Calculated properties

Calculations on a Ga atom (bonded to 4 O; 3.02 Å from the defect) at an O vacancy (charge 0; the missing O was bonded to 3 In; nearest metals In at 1.6 Å, In at 2.0 Å, In at 2.2 Å, Ga at 3.0 Å and Zn at 3.2 Å) in amorphous phase of In-Ga-Zn-O with 4:2:3 cation stoichiometry with DFT (r2SCAN) (remark: not checked against measurements; a learned potential made the glass; with the core hole its sign may differ) yield an initial-state Ga 1s core-level binding energy shift relative to the Ga average in the defect-free film of -0.39 eV and an initial-state chemical shift of the Ga 1s XPS binding energy from the same atom's defect-free value of 0.14 eV.
With DFT (r2SCAN), we obtain for a Ga atom (bonded to 4 O; 2.79 Å from the defect) at an O vacancy holding one H (charge -1; as H on metal; the missing O was bonded to 1 In, 1 Ga and 1 Zn; nearest metals Ga at 1.8 Å, Zn at 1.9 Å, In at 2.6 Å, Ga at 2.8 Å and Ga at 3.4 Å) in a-InGaZnO4 at a low density of 5.53 g/cm³ (remark: not checked against measurements; a learned potential made the glass; metals trap two of the electrons, and in HSE06 such forms are almost never as stable as charge +1; without the cell's charged background, about 0.2 eV higher per unit of positive charge; with the core hole its sign may differ) an initial-state Ga 1s core-level binding energy shift relative to the Ga average in the defect-free film of 0.36 eV and an initial-state chemical shift of the Ga 1s XPS binding energy from the same atom's defect-free value of -0.11 eV.
With DFT (r2SCAN), we obtain for a Ga atom (bonded to 5 O; 2.81 Å from the defect) at interstitial H (charge -1; as H on metal; nearest metals Ga at 1.6 Å, Ga at 1.9 Å, Ga at 2.8 Å, Ga at 2.9 Å and Ga at 2.9 Å) in glassy Ga2O3 (remark: not checked against measurements; a learned potential made the glass; usually not the lowest form at this charge; without the cell's charged background, about 0.2 eV higher per unit of positive charge; with the core hole its sign may differ) an initial-state Ga 1s core-level binding energy shift relative to the Ga average in the defect-free film of 0.02 eV and an initial-state chemical shift of the Ga 1s XPS binding energy from the same atom's defect-free value of 0.04 eV.
Calculations on a Ga atom (bonded to 4 O; 3.81 Å from the defect) at interstitial H (charge -1; as a hydroxyl; nearest metals Ga at 2.6 Å, Ga at 2.6 Å, In at 2.8 Å, Ga at 3.1 Å and Ga at 3.1 Å) in amorphous ternary oxide containing indium and gallium in a mole ratio of 1 to 5 with DFT (r2SCAN) (remark: not checked against measurements; a learned potential made the glass; metals trap two of the electrons, and in HSE06 such forms are almost never as stable as charge +1; without the cell's charged background, about 0.2 eV higher per unit of positive charge; with the core hole its sign may differ) yield an initial-state Ga 1s core-level binding energy shift relative to the Ga average in the defect-free film of 0.19 eV and an initial-state chemical shift of the Ga 1s XPS binding energy from the same atom's defect-free value of 0.11 eV.
With DFT (r2SCAN), we obtain for a Ga atom (bonded to 5 O and 1 H; to 4 O without the defect; 1.87 Å from the defect) at interstitial H (charge -1; as H on metal; nearest metals Zn at 1.6 Å, Ga at 1.9 Å, Zn at 2.3 Å, Ga at 2.8 Å and Ga at 3.0 Å) in amorphous phase of In-Ga-Zn-O with 2:3:1 cation stoichiometry (remark: not checked against measurements; a learned potential made the glass; usually not the lowest form at this charge; without the cell's charged background, about 0.2 eV higher per unit of positive charge; with the core hole its sign may differ) an initial-state Ga 1s core-level binding energy shift relative to the Ga average in the defect-free film of 0.21 eV and an initial-state chemical shift of the Ga 1s XPS binding energy from the same atom's defect-free value of -0.14 eV.
Calculations on a Ga atom (with a share of the trapped electrons; neighbours O at 1.81, 1.85 and 1.93 Å; nearest metal In at 2.67 Å; 1.91 Å from the defect) at an O vacancy (charge 0; the missing O was bonded to 3 In and 1 Ga; nearest metals In at 1.8 Å, Ga at 1.9 Å, In at 2.6 Å, In at 3.4 Å and In at 3.6 Å) in amorphous phase of In-Ga-Zn-O with 2:1:1 cation stoichiometry with DFT (r2SCAN) (remark: not checked against measurements; a learned potential made the glass; with the core hole its sign may differ) yield an initial-state Ga 1s core-level binding energy shift relative to the Ga average in the defect-free film of -0.02 eV and an initial-state chemical shift of the Ga 1s XPS binding energy from the same atom's defect-free value of 0.20 eV.
Calculations on a Ga atom (bonded to 5 O; 3.04 Å from the defect) at an O vacancy holding one H (charge -1; as H on metal; the missing O was bonded to 3 Ga; nearest metals Ga at 1.3 Å, Ga at 2.0 Å, Ga at 2.4 Å, Ga at 3.0 Å and Ga at 3.5 Å) in amorphous Ga-Zn oxide (Ga:Zn = 5:1) with DFT (r2SCAN) (remark: not checked against measurements; a learned potential made the glass; metals trap two of the electrons, and in HSE06 such forms are almost never as stable as charge +1; without the cell's charged background, about 0.2 eV higher per unit of positive charge; with the core hole its sign may differ) yield an initial-state Ga 1s core-level binding energy shift relative to the Ga average in the defect-free film of -0.09 eV and an initial-state chemical shift of the Ga 1s XPS binding energy from the same atom's defect-free value of -0.15 eV.
Calculations on a Ga atom (bonded to 4 O; 3.35 Å from the defect) at an O vacancy holding one H (charge -1; as H on metal; the missing O was bonded to 1 In, 1 Ga and 2 Zn; nearest metals Zn at 1.9 Å, Ga at 1.9 Å, Zn at 2.4 Å, In at 3.2 Å and Ga at 3.4 Å) in amorphous In-Ga-Zn oxide (In:Ga:Zn = 3:1:2) with DFT (r2SCAN) (remark: not checked against measurements; a learned potential made the glass; it may ionize in a larger cell; metals trap two of the electrons, and in HSE06 such forms are almost never as stable as charge +1; without the cell's charged background, about 0.2 eV higher per unit of positive charge; with the core hole its sign may differ) yield an initial-state Ga 1s core-level binding energy shift relative to the Ga average in the defect-free film of 0.11 eV and an initial-state chemical shift of the Ga 1s XPS binding energy from the same atom's defect-free value of 0.18 eV.
With DFT (r2SCAN), we obtain for a Ga atom (bonded to 5 O; 3.33 Å from the defect) at interstitial H (charge -1; as H on metal; nearest metals Ga at 1.6 Å, Zn at 1.8 Å, Ga at 3.0 Å, Ga at 3.3 Å and Zn at 3.4 Å) in amorphous phase of In-Ga-Zn-O with 1:3:2 cation stoichiometry (remark: not checked against measurements; a learned potential made the glass; usually not the lowest form at this charge; without the cell's charged background, about 0.2 eV higher per unit of positive charge; with the core hole its sign may differ) an initial-state Ga 1s core-level binding energy shift relative to the Ga average in the defect-free film of -0.10 eV and an initial-state chemical shift of the Ga 1s XPS binding energy from the same atom's defect-free value of -0.11 eV.
With DFT (r2SCAN), we obtain for a Ga atom (bonded to 4 O; 3.44 Å from the defect) at an O vacancy holding two H (charge 0; as two H on metals; the missing O was bonded to 3 In and 1 Ga; nearest metals In at 2.2 Å, In at 2.2 Å, In at 2.2 Å, Ga at 2.3 Å and In at 3.1 Å) in amorphous phase of In-Ga-Zn-O with 4:1:1 cation stoichiometry (remark: not checked against measurements; a learned potential made the glass; with the core hole its sign may differ) an initial-state Ga 1s core-level binding energy shift relative to the Ga average in the defect-free film of -0.02 eV and an initial-state chemical shift of the Ga 1s XPS binding energy from the same atom's defect-free value of 0.09 eV.
Calculations on a Ga atom (bonded to 5 O; 2.42 Å from the defect) at interstitial H (charge +1; as a hydroxyl; nearest metals Ga at 2.4 Å, Zn at 2.5 Å, Ga at 2.5 Å, Ga at 2.8 Å and In at 2.9 Å) in amorphous phase of In-Ga-Zn-O with 2:2:1 cation stoichiometry with DFT (r2SCAN) (remark: not checked against measurements; a learned potential made the glass; includes a lasting rearrangement of the glass; without the cell's charged background, about 0.2 eV higher per unit of positive charge; with the core hole its sign may differ) yield an initial-state Ga 1s core-level binding energy shift relative to the Ga average in the defect-free film of -0.01 eV and an initial-state chemical shift of the Ga 1s XPS binding energy from the same atom's defect-free value of 0.31 eV.
With DFT (r2SCAN), we obtain for a Ga atom (bonded to 4 O; 3.49 Å from the defect) at an O vacancy (charge 0; the missing O was bonded to 3 In and 1 Ga; nearest metals Ga at 1.8 Å, In at 2.0 Å, In at 2.4 Å, In at 2.5 Å and Ga at 3.5 Å) in amorphous phase of In-Ga-Zn-O with 2:1:2 cation stoichiometry (remark: not checked against measurements; a learned potential made the glass; with the core hole its sign may differ) an initial-state Ga 1s core-level binding energy shift relative to the Ga average in the defect-free film of 0.23 eV and an initial-state chemical shift of the Ga 1s XPS binding energy from the same atom's defect-free value of 0.15 eV.
Calculations on a Ga atom (bonded to 4 O; 3.80 Å from the defect) at an O vacancy holding one H (charge +1; as H on metal; the missing O was bonded to 2 In, 1 Ga and 1 Zn; nearest metals Ga at 1.9 Å, Zn at 2.5 Å, In at 2.7 Å, In at 3.1 Å and In at 3.6 Å) in amorphous phase of In-Ga-Zn-O with 3:2:1 cation stoichiometry with DFT (r2SCAN) (remark: not checked against measurements; a learned potential made the glass; without the cell's charged background, about 0.2 eV higher per unit of positive charge; with the core hole its sign may differ) yield an initial-state Ga 1s core-level binding energy shift relative to the Ga average in the defect-free film of -0.01 eV and an initial-state chemical shift of the Ga 1s XPS binding energy from the same atom's defect-free value of 0.10 eV.
Calculations on a Ga atom (bonded to 4 O; 2.46 Å from the defect) at an O vacancy (charge +2; the missing O was bonded to 2 In and 1 Ga; nearest metals In at 2.2 Å, Ga at 2.5 Å, In at 2.5 Å, Zn at 3.4 Å and In at 3.9 Å) in amorphous In-Ga-Zn oxide (In:Ga:Zn = 1:1:2) with DFT (r2SCAN) (remark: not checked against measurements; a learned potential made the glass; includes a lasting rearrangement of the glass; without the cell's charged background, about 0.2 eV higher per unit of positive charge; with the core hole its sign may differ) yield an initial-state Ga 1s core-level binding energy shift relative to the Ga average in the defect-free film of 0.30 eV and an initial-state chemical shift of the Ga 1s XPS binding energy from the same atom's defect-free value of 0.13 eV.
Calculations on a Ga atom (neighbours O at 1.83, 1.86 and 1.89 Å; H at 1.58 Å; nearest metal Ga at 2.90 Å; 1.58 Å from the defect) at an O vacancy holding two H (charge +2; as one H on metal and a hydroxyl; the missing O was bonded to 1 In and 2 Ga; nearest metals Ga at 1.6 Å, In at 2.1 Å, Ga at 2.7 Å, Ga at 3.0 Å and In at 3.2 Å) in amorphous ternary oxide containing indium and gallium in a mole ratio of 1 to 1 with DFT (r2SCAN) (remark: not checked against measurements; a learned potential made the glass; without the cell's charged background, about 0.2 eV higher per unit of positive charge; with the core hole its sign may differ) yield an initial-state Ga 1s core-level binding energy shift relative to the Ga average in the defect-free film of 0.35 eV and an initial-state chemical shift of the Ga 1s XPS binding energy from the same atom's defect-free value of 0.63 eV.
With DFT (r2SCAN), we obtain for a Ga atom (bonded to 5 O; 2.41 Å from the defect) at interstitial H (charge -1; as a hydroxyl; nearest metals Ga at 2.4 Å, In at 2.5 Å, In at 2.8 Å, Ga at 2.9 Å and Ga at 3.0 Å) in amorphous ternary oxide containing indium and gallium in a mole ratio of 1 to 2 (remark: not checked against measurements; a learned potential made the glass; it may ionize in a larger cell; metals trap two of the electrons, and in HSE06 such forms are almost never as stable as charge +1; without the cell's charged background, about 0.2 eV higher per unit of positive charge; with the core hole its sign may differ) an initial-state Ga 1s core-level binding energy shift relative to the Ga average in the defect-free film of 0.09 eV and an initial-state chemical shift of the Ga 1s XPS binding energy from the same atom's defect-free value of -0.02 eV.
Calculations on a Ga atom (bonded to 5 O; 3.35 Å from the defect) at an O vacancy (charge +2; the missing O was bonded to 1 In and 2 Ga; nearest metals Ga at 1.7 Å, Ga at 2.1 Å, In at 2.8 Å, Zn at 3.0 Å and Ga at 3.4 Å) in amorphous phase of In-Ga-Zn-O with 1:4:1 cation stoichiometry with DFT (r2SCAN) (remark: not checked against measurements; a learned potential made the glass; without the cell's charged background, about 0.2 eV higher per unit of positive charge; with the core hole its sign may differ) yield an initial-state Ga 1s core-level binding energy shift relative to the Ga average in the defect-free film of 0.40 eV and an initial-state chemical shift of the Ga 1s XPS binding energy from the same atom's defect-free value of 0.30 eV.
Calculations on a Ga atom (bonded to 4 O; 3.02 Å from the defect) at interstitial H (charge -1; as H on metal; nearest metals Ga at 1.8 Å, In at 1.8 Å, In at 2.9 Å, Ga at 3.0 Å and Ga at 3.3 Å) in amorphous ternary oxide containing indium and gallium in a mole ratio of 2 to 1 with DFT (r2SCAN) (remark: not checked against measurements; a learned potential made the glass; usually not the lowest form at this charge; without the cell's charged background, about 0.2 eV higher per unit of positive charge; with the core hole its sign may differ) yield an initial-state Ga 1s core-level binding energy shift relative to the Ga average in the defect-free film of -0.14 eV and an initial-state chemical shift of the Ga 1s XPS binding energy from the same atom's defect-free value of -0.03 eV.
With DFT (r2SCAN), we obtain for a Ga atom (neighbours O at 1.89, 1.90, 1.91, 1.96 and 2.12 Å; nearest metal Zn at 2.83 Å) in amorphous ternary oxide containing gallium and zinc in a mole ratio of 1 to 2 (quenched, defect-free, sample ID 1) (remark: not checked against measurements; a learned potential made the glass) an initial-state Ga 1s core-level binding energy shift relative to the Ga average in the defect-free film of 0.15 eV.
With DFT (r2SCAN), we obtain for a Ga atom (neighbours O at 1.80, 1.89 and 1.89 Å; H at 1.60 Å; nearest metal Zn at 3.04 Å; 1.6 Å from the defect) at an O vacancy holding two H (charge +2; as one H on metal and a hydroxyl; the missing O was bonded to 1 Ga and 3 Zn; nearest metals Ga at 1.7 Å, Zn at 2.0 Å, Zn at 2.1 Å, Zn at 2.4 Å and Ga at 3.3 Å) in amorphous phase of In-Ga-Zn-O with 1:3:6 cation stoichiometry (remark: not checked against measurements; a learned potential made the glass; includes a lasting rearrangement of the glass; without the cell's charged background, about 0.2 eV higher per unit of positive charge; with the core hole its sign may differ) an initial-state Ga 1s core-level binding energy shift relative to the Ga average in the defect-free film of 0.79 eV and an initial-state chemical shift of the Ga 1s XPS binding energy from the same atom's defect-free value of 0.78 eV.